First-principles data

La4Ni2Zn2BC (space group I4/mmm, tetragonal) by PET-OMat-S (machine-learned potential) -> volume 22 Å³ per atom